Al3AsS3 [Pmm2], gap: HSE06, wavelength: 589, thickness: 500 / r²SCAN with independent particles and HSE06's gap, at long wavelengths / n(0) (IPA) 2.29 / long-wavelength birefringence in the independent-particle approximation 0.015
B₄C₄Lu₆O₂₂ [P2₁/c], gap: HSE06, wavelength: 420, thickness: 500 / r²SCAN with independent particles and HSE06's gap, at long wavelengths / n(0) (IPA) 1.70 / long-wavelength birefringence in the independent-particle approximation 0.035
AgF₅Mg [C2/c], gap: G0W0, wavelength: 589, thickness: 500 / r²SCAN with independent particles and G0W0's gap, at long wavelengths / n(0) (IPA) 1.63 / long-wavelength birefringence in the independent-particle approximation 0.318
Na₂OSnTe [Immm], gap: own, wavelength: 589, thickness: 500 / r²SCAN with independent particles and r²SCAN's gap, at long wavelengths / n(0) (IPA) 3.34 / long-wavelength birefringence in the independent-particle approximation 2.346
cesium phosphate [Imm2], gap: HSE06, wavelength: 589, thickness: 500 / r²SCAN with independent particles and HSE06's gap, at long wavelengths / n(0) (IPA) 1.65 / long-wavelength birefringence in the independent-particle approximation 0.014
thallium tetrachloroaurate [C2/c], gap: HSE06, wavelength: 589, thickness: 500 / r²SCAN+rVV10 with independent particles and HSE06's gap, at long wavelengths / n(0) (IPA) 2.12 / long-wavelength birefringence in the independent-particle approximation 0.442
ilmenite-type CuO₃V [R-3], gap: HSE06, wavelength: 589, thickness: 500 / r²SCAN with independent particles and HSE06's gap, at long wavelengths / n(0) (IPA) 3.74 / long-wavelength birefringence in the independent-particle approximation 0.290
Tl2TiF6 [P-3m1], gap: HSE06, wavelength: 225, thickness: 500 / r²SCAN+rVV10 with independent particles and HSE06's gap, at long wavelengths / n(0) (IPA) 1.82 / long-wavelength birefringence in the independent-particle approximation 0.032
HgKS₃Sc [P2₁/m], gap: HSE06, wavelength: 589, thickness: 500 / r²SCAN+rVV10 with independent particles and HSE06's gap, at long wavelengths / n(0) (IPA) 2.33 / long-wavelength birefringence in the independent-particle approximation 0.453
baddeleyite-type titanium dioxide [P2₁/c], gap: G0W0, wavelength: 315, thickness: 500 / r²SCAN with independent particles and G0W0's gap, at long wavelengths / n(0) (IPA) 2.47 / long-wavelength birefringence in the independent-particle approximation 0.120 [lab value: TiO2 (phase not stated): refractive index = 2.9 (at 488 nm, 298 K); TiO2 (rutile, P42/mnm): size of the birefringence = 0.29 (at 589 nm)]
Cl₄I₂Rb₂Te [P-1], gap: HSE06, wavelength: 589, thickness: 500 / r²SCAN+rVV10 with independent particles and HSE06's gap, at long wavelengths / n(0) (IPA) 2.17 / long-wavelength birefringence in the independent-particle approximation 0.461
HBO2 [P21], gap: G0W0, wavelength: 157, thickness: 500 / r²SCAN+rVV10 with independent particles and G0W0's gap, at long wavelengths / n(0) (IPA) 1.59 / long-wavelength birefringence in the independent-particle approximation 0.066 [lab value: HBO2 (phase not stated): refractive index = 1.619 (at 589 nm)]
AgLuMgS₃ [R3m], gap: HSE06, wavelength: 589, thickness: 500 / PBEsol with independent particles and HSE06's gap, at long wavelengths / n(0) (IPA) 2.57 / long-wavelength birefringence in the independent-particle approximation 0.071
delafossite copper gallium oxide [R-3m], gap: HSE06, wavelength: 589, thickness: 500 / r²SCAN with independent particles and HSE06's gap, at long wavelengths / n(0) (IPA) 2.13 / long-wavelength birefringence in the independent-particle approximation 0.223
Ag₂Ca₂Sn₂Te₅ [P-3m1], gap: HSE06, wavelength: 589, thickness: 500 / r²SCAN+rVV10 with independent particles and HSE06's gap, at long wavelengths / n(0) (IPA) 3.61 / long-wavelength birefringence in the independent-particle approximation 0.127